At the r2SCAN+rVV10 level, AlGe8Sb (space group Imm2, No. 44) shows a formation enthalpy of 0.00 eV atom⁻¹.

At the r2SCAN, for the best-conducting or the mean polarisation level, Na2Li4GeSbS2 (space group I-4m2, No. 119) shows an energy of the lowest-lying plasmon mode for the most conducting or the mean polarization of 3.07 eV.

According to r2SCAN, LiZr3N4 (space group I4/mmm, No. 139) has a formation enthalpy of -1.76 eV atom⁻¹.

At the r2SCAN level, Mg2Cd4Ge2Te3Se5 (space group P3m1, No. 156) shows a volumetric mass density of 5.15 g/cm^3, a signed distance to the hull of all other phases (positive above) of 34 meV atom⁻¹ and an atomization energy per atom of 2.89 eV atom⁻¹.

At the r2SCAN+U level, nickel tantalate (space group Pbcn, No. 60) (remark: without LO-TO splitting) shows an ω_max(Γ) of 889 cm⁻¹.

According to r2SCAN+D4, Zr4P3Te2 (space group P-3m1, No. 164) has a total magnetic moment per atom of 0.00 μB per atom.

At the r2SCAN level, Sn2OIF (space group P21/c) shows a formation enthalpy of -1.39 eV atom⁻¹.

At the r2SCAN level, BaPr2Te2F4 (space group I4/mmm, No. 139) shows a volumetric mass density of 6.33 g/cm^3 and a signed distance to the hull of all other phases (positive above) of 111 meV atom⁻¹.

According to r2SCAN, Nb3C2N (space group P63/mmc) has a theoretical band gap of 0.00 eV.

At the r2SCAN+rVV10 level, CsCuHfTe3 (space group P2_1/m, No. 11) shows a shear modulus of 15 GPa and a Young's modulus of elasticity of 38 GPa.

According to r2SCAN, Mg3Rh4Al (space group Im-3m) has a formation enthalpy of -0.68 eV atom⁻¹.

According to r2SCAN, BeSiS3 (space group P42/mnm) has a total magnetic moment per atom of 0.00 μB per atom.

At the r2SCAN+rVV10 level, hafnium silicon telluride (space group P4/nmm, No. 129) shows a current spin polarization P (majority minus minority) of 0.00 %, a vF (rms) of 7.64 10⁵ m/s, a minimum plasma energy ħω_p over all directions of 1.25 eV, a resistivity × mean free path (ρλ) of 29.4 10⁻¹⁶ Ω m², a best-axis ρλ product of 20.9 10⁻¹⁶ Ω m² and a ρλ along the worst axis of 159.2 10⁻¹⁶ Ω m².

According to PBEsol, Rb2Zn2P2Cl (space group I4/mmm, No. 139) has a shear modulus of 19 GPa and a Young's modulus of elasticity of 48 GPa.

According to Boltzmann equation in r2SCAN, Zn5Ga12O2N14 (space group Pm, No. 6) has a proportion of κL due to wave-like phonon tunnelling at room temperature (Boltzmann equation, r2SCAN) of 0.71 %, a κph anisotropy (most conductive over least conductive direction) at room temperature in r2SCAN of 3.9, a smallest principal value of the lattice thermal conductivity tensor at room temperature calculated with the r²SCAN functional of 13.68 W/(m K), a mode-averaged phonon linewidth normalized by frequency at room temperature with the r2SCAN meta-GGA of 0.4 % and a BTE-calculated mean phonon thermal conductivity κph at room temperature using the r²SCAN functional of 37.81 W/(m K).

According to derived from HSE06 and from r2SCAN's bands fitted to HSE06's (with spin-orbit coupling), lead(IV) sulfide (space group P2, No. 3) (temperature: 300, bands: hse06, carriers: holes, doping: 19) has a theoretical Eg (with SOC) of 0.79 eV.

According to HSE06, SrI2·6H2O (space group P321) has a theoretical band gap of 4.49 eV.

According to r2SCAN, Cu4Si2SeS5 (space group P1, No. 1) has a theoretical lowest direct bandgap of 1.50 eV.

At the the Boltzmann equation for a metal (r2SCAN, scaled by Ziman's formula, with PBEsol's spin-orbit correction) level, Pt4TeSe3 (space group R3m) (spin-orbit: if heavy) shows a phonon-limited resistivity at 77 K from the Ziman formula (r2SCAN, including any spin-orbit correction) of 4.23 uOhm cm.

According to Boltzmann transport at a constant relaxation time (r2SCAN's bands fitted to HSE06's, with spin-orbit coupling), Ag2PdO3 (space group R32, No. 155) (temperature: 900, bands: hse06, doping: 19) has a Seebeck coefficient at 900 K and an electron concentration of 10¹⁹ cm⁻³ in the constant relaxation time approximation of -554 μV/K, an electron conductivity effective mass at 900 K and a carrier concentration of 10¹⁹ cm⁻³ of 1.38 m0, a Fermi surface complexity factor at an electron concentration of 10¹⁹ cm⁻³ and 900 K of 2.4, a power factor S²σ at optimal electron doping at 900 K for a relaxation time of 10 fs of 49.0 μW/(cm K²), a doping-optimised n-type power factor along the most favourable axis at 900 K for a 10 fs scattering time of 66.5 μW/(cm K²) and an n-type PF_best/PF_worst at 900 K and the optimal doping for the best axis of 4.8.

At the HSE06 level, B21O24N5 (space group R32) shows a theoretical lowest direct bandgap of 6.35 eV, a volumetric mass density of 1.24 g/cm^3 and a signed distance to the hull of all other phases (positive above) of 30 meV atom⁻¹.

According to linear response in r2SCAN, CoRhSi4 (space group I4_1/amd, No. 141) (spin-orbit: if heavy) has an EPC constant λ of 0.59.

According to r2SCAN with independent particles and HSE06's gap, where absorption reaches 1 per μm, Ga5As5H5I2BrCl2 (space group Pmn2_1, No. 31) (remark: 0.30 eV above the gap) has an optical absorption edge taken at α = 1 μm⁻¹ of 2.71 eV.

Experiment gives SrMoO3 (Pm-3m) a shear modulus of 70 GPa (cubic perovskite). At the r2SCAN level, cubic SrMoO3 (space group Pm-3m) shows a shear modulus of 88 GPa and a Young's modulus of elasticity of 228 GPa.